Computed values

Calculations on lanthanum copper oxysulfide (P4/nmm) with DFT (r2SCAN) yield a shear modulus G of 44 GPa and an elastic modulus of 115 GPa.
Calculations on VNb$_5$ (C2/m) with DFT (r2SCAN) yield a shear modulus G of 36 GPa and an elastic modulus of 100 GPa.
With DFT (r2SCAN), we obtain for Rh$_3$LaB$_2$ (P6/mmm) a shear modulus G of 96.7 GPa and an elastic modulus of 252 GPa.
Calculations on Ga$_2$Co$_5$Mn (P4/mmm) with DFT (r2SCAN) yield a shear modulus G of 95 GPa and an elastic modulus of 243 GPa.